Task: estimate the r2SCAN+SOC result for In2AsN [P4/mmm] (at 2 GPa).
Answer: calculated band gap 0.00 eV

Task: estimate the DFT (r2SCAN) result for rhombohedral Sb$_2$Se$_2$Te [R$\bar{3}$m].
Answer: calculated band gap 0.49 eV

Q: What does HSE12s+SOC give for tetragonal YBaSb [P4/nmm] (on the lattice of BaCaSb)?
A: The calculated band gap is 0.00 eV.

Q: What does DFT (LDA) give for hexagonal CuSrAs [P6$_3$/mmc]?
A: The calculated band gap is 0.00 eV.

Task: estimate the AM05 result for cubic AlCuNiTi [F$\bar{4}$3m] (at 12 GPa).
Answer: calculated band gap 0.00 eV

Task: estimate the evGW@r2SCAN result for cubic ZrAg$_3$KSe$_4$ [P$\bar{4}$3m].
Answer: calculated band gap 2.45 eV

Task: estimate the hybrid DFT (HSE06) result for orthorhombic AlCrS$_3$ [Cmc2$_1$] (on the lattice of CrAlSe3).
Answer: calculated band gap 1.90 eV

Task: estimate the DD-PBE0 result for CuAu-ordered GaAlAs2 [P-4m2].
Answer: calculated band gap 1.57 eV

Task: estimate the DFT (LDA) result for monoclinic CoCa$_3$C$_4$ [C2/m].
Answer: calculated band gap 0.00 eV

Task: estimate the hybrid DFT (HSE06) result for orthorhombic Zr$_4$AsP [Imma].
Answer: calculated band gap 0.00 eV

Task: estimate the LDA (VWN) result for SrPb2Bi [P4/mmm] (-1.6% biaxial strain in the (110) plane).
Answer: calculated band gap 0.00 eV

Q: What does hybrid DFT (HSE06) give for cubic TaHf$_3$O [Pm$\bar{3}$m]?
A: The calculated band gap is 0.00 eV.